Computed values

crystal, space group, method, remark, result
TiTaNi2AlSi3, Pmm2, MACE-MPA-0 (machine-learned potential), -, Voigt–Reuss–Hill shear modulus 68.82 GPa; Young's modulus (Voigt–Reuss–Hill average) 181.0 GPa; maximum zone-centre vibrational frequency of the computational cell 350.8 cm-1; isotropic Poisson ratio (VRH) 0.315; polycrystalline longitudinal sound velocity 6.035 km s⁻¹; S-wave velocity of the polycrystalline material 3.136 km s⁻¹
Fe5Pt5Pd2, C2/m, SevenNet-0 (machine-learned potential), -, Voigt–Reuss–Hill shear modulus 44.37 GPa; Young's modulus (Voigt–Reuss–Hill average) 121.0 GPa; isotropic Poisson ratio (VRH) 0.364; polycrystalline longitudinal sound velocity 3.765 km s⁻¹; S-wave velocity of the polycrystalline material 1.741 km s⁻¹; ΘD (elastic) 243.0 K
W6Si3C2N, "P2, monoclinic", PET-MAD-S 1.6 (machine-learned potential), -, Voigt–Reuss–Hill shear modulus 116.2 GPa; Young's modulus (Voigt–Reuss–Hill average) 305.4 GPa; maximum zone-centre vibrational frequency of the computational cell 677.2 cm-1; mixing energy relative to W2SiN and W2SiC in the Pmm2 structure -10.11 meV per atom; isotropic Poisson ratio (VRH) 0.314; polycrystalline longitudinal sound velocity 5.716 km s⁻¹
Mg3RhAg2, P-3m1, MACE-MPA-0 (machine-learned potential), -, Voigt–Reuss–Hill shear modulus 30.09 GPa; Young's modulus (Voigt–Reuss–Hill average) 79.39 GPa; C11 130.0 GPa; C12 52.77 GPa; C13 38.81 GPa; C33 138.4 GPa
BaPbTiSnO6, "Pmmm, orthorhombic", HSE06, -, Voigt–Reuss–Hill shear modulus 98.64 GPa; Young's modulus (Voigt–Reuss–Hill average) 249.7 GPa; isotropic Poisson ratio (VRH) 0.266; polycrystalline longitudinal sound velocity 6.323 km s⁻¹; S-wave velocity of the polycrystalline material 3.571 km s⁻¹; ΘD (elastic) 502.5 K
NbPd7, "I4/mmm, tetragonal", PET-MAD-S 1.6 (machine-learned potential), -, Voigt–Reuss–Hill shear modulus 63.54 GPa; Young's modulus (Voigt–Reuss–Hill average) 169.8 GPa; C11 229.6 GPa; C12 143.2 GPa; C13 146.9 GPa; C33 226.0 GPa
HfNb2Mo8, C2/m, MACE-MPA-0 (machine-learned potential), -, Voigt–Reuss–Hill shear modulus 92.04 GPa; Young's modulus (Voigt–Reuss–Hill average) 248.4 GPa; isotropic Poisson ratio (VRH) 0.349; polycrystalline longitudinal sound velocity 6.209 km s⁻¹; S-wave velocity of the polycrystalline material 2.988 km s⁻¹; ΘD (elastic) 392.2 K
MgZnPb4Sn4Te10, "Pm, monoclinic", PET-OMAD-S (machine-learned potential), -, Voigt–Reuss–Hill shear modulus 17.63 GPa; Young's modulus (Voigt–Reuss–Hill average) 46.41 GPa; maximum zone-centre vibrational frequency of the computational cell 187.4 cm-1; isotropic Poisson ratio (VRH) 0.316; polycrystalline longitudinal sound velocity 3.004 km s⁻¹; S-wave velocity of the polycrystalline material 1.558 km s⁻¹
ScTiCu4Al2, "I4_1/amd, tetragonal", MACE-MPA-0 (machine-learned potential), -, Voigt–Reuss–Hill shear modulus 61.30 GPa; Young's modulus (Voigt–Reuss–Hill average) 157.4 GPa; C11 169.9 GPa; C12 93.99 GPa; C13 100.4 GPa; C33 161.8 GPa
ZrTiPd, "P4/mmm, tetragonal", EAM (force field), doubtful: it relaxed to a cell whose proportions differ from the given one's by over 8%, Voigt–Reuss–Hill shear modulus 25.91 GPa; Young's modulus (Voigt–Reuss–Hill average) 73.23 GPa; C11 146.0 GPa; C12 138.3 GPa; C13 137.3 GPa; C33 144.4 GPa
Cu6TaVTe8, "P-4m2, tetragonal", MACE-MPA-0 (machine-learned potential), -, Voigt–Reuss–Hill shear modulus 20.37 GPa; Young's modulus (Voigt–Reuss–Hill average) 49.43 GPa; C11 56.62 GPa; C12 13.13 GPa; C13 16.30 GPa; C33 53.63 GPa
Y2IrSi, "Amm2, orthorhombic", PET-OMat-S (machine-learned potential), -, Voigt–Reuss–Hill shear modulus 29.81 GPa; Young's modulus (Voigt–Reuss–Hill average) 80.80 GPa; isotropic Poisson ratio (VRH) 0.355; polycrystalline longitudinal sound velocity 4.209 km s⁻¹; S-wave velocity of the polycrystalline material 1.994 km s⁻¹; ΘD (elastic) 238.2 K
PtBiAs, P213, SevenNet-l3i5 (machine-learned potential), -, Voigt–Reuss–Hill shear modulus 22.09 GPa; Young's modulus (Voigt–Reuss–Hill average) 61.52 GPa; C11 127.7 GPa; C12 79.19 GPa; C44 20.74 GPa; maximum zone-centre vibrational frequency of the computational cell 177.1 cm-1
MnNi6Ga, "P-6m2, hexagonal", PET-OMat-S (machine-learned potential), -, Voigt–Reuss–Hill shear modulus 68.94 GPa; Young's modulus (Voigt–Reuss–Hill average) 181.4 GPa; C11 268.0 GPa; C12 129.9 GPa; C13 93.63 GPa; C33 306.6 GPa
SrReO3, "C2/m, monoclinic", MACE-MPA-0 (machine-learned potential), -, Voigt–Reuss–Hill shear modulus 38.24 GPa; Young's modulus (Voigt–Reuss–Hill average) 98.35 GPa; isotropic Poisson ratio (VRH) 0.286; polycrystalline longitudinal sound velocity 4.368 km s⁻¹; S-wave velocity of the polycrystalline material 2.392 km s⁻¹; ΘD (elastic) 315.2 K
CsIO3, "Pmn2_1, orthorhombic", PBEsol, -, Voigt–Reuss–Hill shear modulus 15.22 GPa; Young's modulus (Voigt–Reuss–Hill average) 37.66 GPa; isotropic Poisson ratio (VRH) 0.238; polycrystalline longitudinal sound velocity 2.907 km s⁻¹; S-wave velocity of the polycrystalline material 1.705 km s⁻¹; ΘD (elastic) 209.0 K
KBaSb, P63/mmc, PET-OMAD-S (machine-learned potential), -, Voigt–Reuss–Hill shear modulus 15.45 GPa; Young's modulus (Voigt–Reuss–Hill average) 38.00 GPa; C11 43.33 GPa; C12 23.67 GPa; C13 7.73 GPa; C33 46.91 GPa
ordered CaS0.8Se0.2, "C2/m, monoclinic", MACE-MPA-0+D3(BJ) (machine-learned potential), -, Voigt–Reuss–Hill shear modulus 40.13 GPa; Young's modulus (Voigt–Reuss–Hill average) 98.01 GPa; isotropic Poisson ratio (VRH) 0.221; polycrystalline longitudinal sound velocity 6.181 km s⁻¹; S-wave velocity of the polycrystalline material 3.698 km s⁻¹; ΘD (elastic) 428.0 K
NbW2Mo, "Fm-3m, cubic", PET-OMAD-S (machine-learned potential), -, Voigt–Reuss–Hill shear modulus 91.15 GPa; Young's modulus (Voigt–Reuss–Hill average) 243.8 GPa; C11 387.8 GPa; C12 180.5 GPa; C44 83.64 GPa; isotropic Poisson ratio (VRH) 0.337
RuIr2Co2, "P-3m1, trigonal", SevenNet-l3i5 (machine-learned potential), -, Voigt–Reuss–Hill shear modulus 100.0 GPa; Young's modulus (Voigt–Reuss–Hill average) 266.5 GPa; C11 493.4 GPa; C12 278.8 GPa; C13 131.6 GPa; C33 375.6 GPa
BaSc2Ni9, "R-3m, rhombohedral", r2SCAN, doubtful, Voigt–Reuss–Hill shear modulus 50.93 GPa; Young's modulus (Voigt–Reuss–Hill average) 135.6 GPa; C11 197.8 GPa; C12 102.8 GPa; C13 92.63 GPa; C33 234.4 GPa
LiNbO3-type ZnSnO3, "R3c, rhombohedral", rigid-ion Morse (force field), -, Voigt–Reuss–Hill shear modulus 97.83 GPa; Young's modulus (Voigt–Reuss–Hill average) 248.5 GPa; C11 311.4 GPa; C12 112.6 GPa; C13 116.8 GPa; C33 305.6 GPa
ZrCr5MoP4, "Amm2, orthorhombic", SevenNet-l3i5 (machine-learned potential), -, Voigt–Reuss–Hill shear modulus 59.77 GPa; Young's modulus (Voigt–Reuss–Hill average) 161.1 GPa; maximum zone-centre vibrational frequency of the computational cell 414.0 cm-1; isotropic Poisson ratio (VRH) 0.347; polycrystalline longitudinal sound velocity 6.220 km s⁻¹; S-wave velocity of the polycrystalline material 3.007 km s⁻¹
CrMn2Al, "P4/mmm, tetragonal", MACE-MPA-0 (machine-learned potential), -, Voigt–Reuss–Hill shear modulus 98.87 GPa; Young's modulus (Voigt–Reuss–Hill average) 238.4 GPa; C11 247.6 GPa; C12 87.97 GPa; C13 77.30 GPa; C33 235.4 GPa
Ag5Sn, "C2/m, monoclinic", PET-OMAD-S (machine-learned potential), -, Voigt–Reuss–Hill shear modulus 20.63 GPa; Young's modulus (Voigt–Reuss–Hill average) 57.68 GPa; isotropic Poisson ratio (VRH) 0.398; polycrystalline longitudinal sound velocity 3.433 km s⁻¹; S-wave velocity of the polycrystalline material 1.414 km s⁻¹; ΘD (elastic) 183.0 K
Hf4Cu4Ge2Si2Bi3Sb, "Fmm2, orthorhombic", PET-OMat-S (machine-learned potential), -, Voigt–Reuss–Hill shear modulus 32.10 GPa; Young's modulus (Voigt–Reuss–Hill average) 86.00 GPa; maximum zone-centre vibrational frequency of the computational cell 284.4 cm-1; mixing energy relative to Hf2Cu2GeSiSb2 and Hf2Cu2GeSiBi2 in the P-4m2 structure 1.944 meV per atom; isotropic Poisson ratio (VRH) 0.339; polycrystalline longitudinal sound velocity 3.581 km s⁻¹
Ca2Ru2BC, "P4mm, tetragonal", PET-MAD-S 1.6 (machine-learned potential), -, Voigt–Reuss–Hill shear modulus 33.04 GPa; Young's modulus (Voigt–Reuss–Hill average) 77.04 GPa; mixing energy relative to CaRuB and CaRuC in the P4/nmm structure -13.16 meV per atom; isotropic Poisson ratio (VRH) 0.166; polycrystalline longitudinal sound velocity 4.382 km s⁻¹; S-wave velocity of the polycrystalline material 2.773 km s⁻¹
La2SnGe2, "P4/mbm, tetragonal", PET-MAD-S 1.6 (machine-learned potential), -, Voigt–Reuss–Hill shear modulus 29.08 GPa; Young's modulus (Voigt–Reuss–Hill average) 74.26 GPa; C11 75.08 GPa; C12 40.42 GPa; C13 38.93 GPa; C33 122.1 GPa
Pd5Ni2, "I4/mmm, tetragonal", SevenNet-0 (machine-learned potential), -, Voigt–Reuss–Hill shear modulus 50.66 GPa; Young's modulus (Voigt–Reuss–Hill average) 138.8 GPa; C11 251.6 GPa; C12 113.2 GPa; C13 169.9 GPa; C33 196.2 GPa
Fe2Pd4Ni5, "C2/m, monoclinic", MACE-MPA-0 (machine-learned potential), -, Voigt–Reuss–Hill shear modulus 73.29 GPa; Young's modulus (Voigt–Reuss–Hill average) 194.2 GPa; maximum zone-centre vibrational frequency of the computational cell 230.6 cm-1; isotropic Poisson ratio (VRH) 0.325; polycrystalline longitudinal sound velocity 5.391 km s⁻¹; S-wave velocity of the polycrystalline material 2.746 km s⁻¹
Co3Ni5Cu2, "P3m1, trigonal", EAM (force field), -, Voigt–Reuss–Hill shear modulus 67.62 GPa; Young's modulus (Voigt–Reuss–Hill average) 177.3 GPa; C11 273.9 GPa; C12 134.1 GPa; C13 81.63 GPa; C33 270.3 GPa
RuRhCoAl3, "P3m1, trigonal", MACE-MPA-0 (machine-learned potential), -, Voigt–Reuss–Hill shear modulus 117.0 GPa; Young's modulus (Voigt–Reuss–Hill average) 293.3 GPa; C11 359.8 GPa; C12 119.5 GPa; C13 112.4 GPa; C33 372.4 GPa